First-principles data

Calculations on K3LuH2F4 (space group C2/m) with PET-MAD-S 1.6 (machine-learned potential) yield a formation energy from the elements of -2.5 eV per atom.
Calculations on V2MnS4Se2 (space group No. 156) with rev-vdW-DF2 yield a formation energy from the elements of -0.8 eV per atom.
With r²SCAN+D3(BJ), we obtain for C5H4O3 (space group No. 14) (8 GPa) (remark: doubtful: the cell isn't fully relaxed) a CBM effective mass of 2.18 mₑ.
Calculations on ordered Mg0.25Cd0.25Hg0.5Se (space group No. 160) (R3m ordered phase, 30% dissimilar pairs) with N12 (remark: doubtful: it includes the strain energy of another functional's geometry) yield an energy per atom referenced to the R3m-ordered phase with 20% unlike pairs of 0.235 meV/atom.
Calculations on Ca6W2N6O (space group No. 148) (9 GPa) with r2SCAN yield a computed E_gap of 1.5 eV.
Calculations on YIn5AlN7 (space group R3m) (-1% biaxial strain in the (0001) plane) with r2SCAN yield an a-axis lattice constant of 3.241 Å, a c-axis lattice parameter of 56.07 Å, a density of 7.697 g/cc, an avg. NN distance r_NN of 2.283 Å, a shortest bond length from N to its first coordination sphere of 2.166 Å and a longest N–X distance (X = first-shell neighbor) of 2.343 Å.
Calculations on Sr2Zn3Al5 (space group P-4m2) (+1.5% biaxial strain in the (110) plane) with HSE06 yield a computed E_gap of 0.0 eV.
With PBEsol, we obtain for BaBi2S4 (space group No. 63) a formation energy from the elements of -0.9 eV per atom.
With r²SCAN+D3(BJ), we obtain for PtSSe (space group No. 160) (R3m ordered phase, 12% dissimilar pairs) a density of 8.272 g/cc, an avg. NN distance r_NN of 2.442 Å, an a-axis lattice constant of 3.621 Å and a c-axis lattice parameter of 64.95 Å.
Calculations on CsInSe (space group No. 129) with SCAN (remark: doubtful) yield a harmonic average of the effective mass of holes over crystal directions of 1.387 mₑ.
With r²SCAN-L, we obtain for Ir5Si3 (space group No. 65) (remark: doubtful: it includes the strain energy of another functional's geometry) a formation energy from the elements of -0.3 eV per atom.
Calculations on SrCaRh2O6 (space group C2/m) with r2SCAN yield a volume per atom of 12 A^3/atom.
Calculations on Cd2Sn2SiO8 (space group No. 12) (2.5 GPa) with PBEsol (remark: doubtful) yield a harmonic average of the effective mass of holes over crystal directions of 1.550 mₑ.
With HSE06, we obtain for W6CoPtNi4 (space group No. 38) (-3% (100) biaxial strain) a computed E_gap of 0.0 eV.
With rVV10, we obtain for CSe2 (space group Pa-3) (at 0.5 GPa) a harmonic average of the effective mass of holes over crystal directions of 0.965 mₑ.
With HSE06, we obtain for ordered Zn0.6Hg0.4Se0.2Te0.8 (space group No. 160) a density of 6.505 g/cc, an avg. NN distance r_NN of 2.665 Å, an a-axis lattice constant of 4.402 Å, a c-axis lattice parameter of 54.14 Å and a Zn-site bond length averaged over the 4 nearest neighbours of 2.660 Å.
Calculations on Ti7Mo (space group No. 123) with SevenNet-0 (machine-learned potential) (remark: doubtful: it relaxed to a cell whose proportions differ from the given one's by over 8%) yield an elastic stiffness constant C44 of 21.41 GPa, a Voigt-Reuss-Hill Poisson ratio ν_VRH of 0.427, a longitudinal acoustic velocity (polycrystalline average) of 5.166 km/s, a v_t (polycrystal) of 1.849 km/s and a θ_D from elastic constants of 244.3 K.
Calculations on Sc4AgNi2Zn (space group No. 166) with r2SCAN yield a density of 5.616 g/cc, an avg. NN distance r_NN of 2.775 Å, an a-axis lattice constant of 4.609 Å, a c-axis lattice parameter of 22.68 Å and an Ag-site bond length averaged over the 8 nearest neighbours of 2.846 Å.
Calculations on MgPb3Se2Te2 (space group No. 65) with r2SCAN yield a computed E_gap of 0.6 eV.
Calculations on Cr2MoVN4 (space group P-6m2) (P-6m2 order with 18% unlike pairs) with r2SCAN yield an a-axis lattice constant of 2.764 Å, a c-axis lattice parameter of 10.50 Å, a density of 7.333 g/cc and an avg. NN distance r_NN of 2.054 Å.
With rVV10, we obtain for C17H22B10 (space group No. 2) (1 GPa) (remark: doubtful) a CBM effective mass of 3.87 mₑ.
With r2SCAN, we obtain for Ru3Pd3Al5Ge (space group No. 35) a DOS near E_F (about ±0.4 eV) of 0.222 states/eV per atom.
With r2SCAN, we obtain for Ta3Mo5 (space group No. 123) a density of 12.95 g/cc, an avg. NN distance r_NN of 2.744 Å, an a-axis lattice constant of 3.193 Å, a c-axis lattice parameter of 12.87 Å and a Ta-site bond length averaged over the 14 nearest neighbours of 2.961 Å.
Calculations on LuAuAg (space group No. 107) with MACE-MPA-0 (machine-learned potential) yield a minimum optical phonon frequency ω_min at the Γ point (imaginary modes negative) of 86.99 cm^-1.